Calculated properties

r2SCAN+rVV10 shifted to the HSE06 gap run on C6H10BF4N3O2 in P21 finished: onset of direct absorption at 1 per μm = 5.97 eV, calculated onset above band gap = 0.00 eV, onset of direct absorption at 10 per μm = 6.04 eV, direct absorption at 589 nm = 0.00 per μm, efficiency of an ideal solar cell 0.5 μm thick by direct absorption = 0.0 %
r2SCAN+U+rVV10 shifted to the HSE06 gap run on rubidium manganese bromide (RbMnBr3) in P63/mmc finished: onset of direct absorption at 1 per μm = 4.71 eV, calculated onset above band gap = 0.08 eV, onset of direct absorption at 10 per μm = 4.94 eV, direct absorption at 589 nm = 0.00 per μm, efficiency of an ideal solar cell 0.5 μm thick by direct absorption = 0.0 %
r2SCAN+rVV10 shifted to the HSE06 gap run on Mg2CdTeSe2 in Cmc21 finished: onset of direct absorption at 1 per μm = 2.89 eV, calculated onset above band gap = 0.07 eV, onset of direct absorption at 10 per μm = 3.85 eV, direct absorption at 589 nm = 0.00 per μm, efficiency of an ideal solar cell 0.5 μm thick by direct absorption = 5.9 %
r2SCAN+U shifted to the HSE06 gap run on Li5Co2MnO8 in P1 finished: onset of direct absorption at 1 per μm = 2.79 eV, calculated onset above band gap = 0.02 eV, onset of direct absorption at 10 per μm = 3.24 eV, direct absorption at 589 nm = 0.00 per μm, efficiency of an ideal solar cell 0.5 μm thick by direct absorption = 7.1 %
r2SCAN+rVV10 shifted to the HSE06 gap run on C28H16Br4N4 in P-1 finished: onset of direct absorption at 1 per μm = 2.79 eV, calculated onset above band gap = 0.16 eV, onset of direct absorption at 10 per μm = 2.91 eV, direct absorption at 589 nm = 0.00 per μm, efficiency of an ideal solar cell 0.5 μm thick by direct absorption = 6.8 %
r2SCAN shifted to the HSE06 gap run on calcium nitride bromide (Ca2NBr) in R-3m finished: onset of direct absorption at 1 per μm = 3.57 eV, calculated onset above band gap = 0.02 eV, onset of direct absorption at 10 per μm = 4.02 eV, direct absorption at 589 nm = 0.00 per μm, efficiency of an ideal solar cell 0.5 μm thick by direct absorption = 1.0 %
r2SCAN shifted to the HSE06 gap run on Cd2(OH)3Cl in Pnma finished: onset of direct absorption at 1 per μm = 5.17 eV, calculated onset above band gap = 1.40 eV, onset of direct absorption at 10 per μm = 5.68 eV, direct absorption at 589 nm = 0.00 per μm, efficiency of an ideal solar cell 0.5 μm thick by direct absorption = 0.0 %
r2SCAN shifted to the HSE06 gap run on Sr2PuHfO6 in C2/m finished: onset of direct absorption at 1 per μm = 3.52 eV, calculated onset above band gap = 0.03 eV, onset of direct absorption at 10 per μm = 5.99 eV, direct absorption at 589 nm = 0.00 per μm, efficiency of an ideal solar cell 0.5 μm thick by direct absorption = 1.1 %